Calculated properties

Crystal, Space group, Case, Functional, Result
Zn₂MnTa₂O₈, C2/c, -, r²SCAN+rVV10, crystal density 7.59 g cm⁻³; decomposition energy ΔE_d (compound minus competing phases) 4 meV per atom; cohesive energy of the solid 6.07 eV per atom
NbHTe₂, R3m, -, optB86b-vdW, crystal density 7.13 g cm⁻³; decomposition energy ΔE_d (compound minus competing phases) -132 meV per atom
MgZr₃C₂, P6₃/mmc, -, r²SCAN, crystal density 5.18 g cm⁻³; decomposition energy ΔE_d (compound minus competing phases) 21 meV per atom; cohesive energy of the solid 6.38 eV per atom; density of states at the Fermi level 0.46 per eV per atom
Ag₂HgSnTe₄, I4̄2m, -, r²SCAN+rVV10, crystal density 6.51 g cm⁻³; decomposition energy ΔE_d (compound minus competing phases) 20 meV per atom; cohesive energy of the solid 2.71 eV per atom
HfTa₂N, P4/nmm, -, r²SCAN, crystal density 15.23 g cm⁻³; decomposition energy ΔE_d (compound minus competing phases) 54 meV per atom; cohesive energy of the solid 7.68 eV per atom; density of states at the Fermi level 0.58 per eV per atom
Cr₃GeN, P4̄2₁m, -, r²SCAN, crystal density 6.41 g cm⁻³; decomposition energy ΔE_d (compound minus competing phases) 33 meV per atom; cohesive energy of the solid 4.14 eV per atom; density of states at the Fermi level 0.47 per eV per atom
Ti3GaC2, P63/mmc, -, r²SCAN, crystal density 5.26 g cm⁻³; cohesive energy of the solid 6.28 eV per atom; density of states at the Fermi level 0.28 per eV per atom
LiMgGa₂, F4̄3m, -, r²SCAN+rVV10, crystal density 4.12 g cm⁻³; decomposition energy ΔE_d (compound minus competing phases) 181 meV per atom; cohesive energy of the solid 2.47 eV per atom; density of states at the Fermi level 0.44 per eV per atom
Nb₃AlC₂, P6₃/mmc, -, r²SCAN, crystal density 6.79 g cm⁻³; decomposition energy ΔE_d (compound minus competing phases) 0 meV per atom; cohesive energy of the solid 6.99 eV per atom; density of states at the Fermi level 0.24 per eV per atom
Sr₃Al₃N₅, P1̄, -, r²SCAN+rVV10, crystal density 4.30 g cm⁻³; decomposition energy ΔE_d (compound minus competing phases) -3 meV per atom; cohesive energy of the solid 5.08 eV per atom
Cu₅Zn₈, I4̄3m, -, GGA-PBEsol, crystal density 8.47 g cm⁻³; decomposition energy ΔE_d (compound minus competing phases) -15 meV per atom; density of states at the Fermi level 0.16 per eV per atom
HfAs₂, Pnma, -, r²SCAN, crystal density 9.66 g cm⁻³; decomposition energy ΔE_d (compound minus competing phases) -29 meV per atom; cohesive energy of the solid 4.88 eV per atom; density of states at the Fermi level 0.09 per eV per atom
Ge₃Te₄, R3̄m, -, r²SCAN+D4, crystal density 6.31 g cm⁻³; decomposition energy ΔE_d (compound minus competing phases) 36 meV per atom; density of states at the Fermi level 0.59 per eV per atom
Hf₂Ti₃Si₄, P2₁/c, -, r²SCAN, crystal density 7.11 g cm⁻³; decomposition energy ΔE_d (compound minus competing phases) -71 meV per atom; cohesive energy of the solid 5.96 eV per atom; density of states at the Fermi level 0.53 per eV per atom
perovskite CaOsO₃, -, -, r²SCAN, crystal density 8.05 g cm⁻³; decomposition energy ΔE_d (compound minus competing phases) 86 meV per atom; cohesive energy of the solid 5.71 eV per atom; density of states at the Fermi level 0.30 per eV per atom
Ge₁₂Sb₆NTe₂₄, P1, nonmagnetic calculation, r²SCAN+rVV10, crystal density 6.10 g cm⁻³; cohesive energy of the solid 3.00 eV per atom; density of states at the Fermi level 0.406 per eV per atom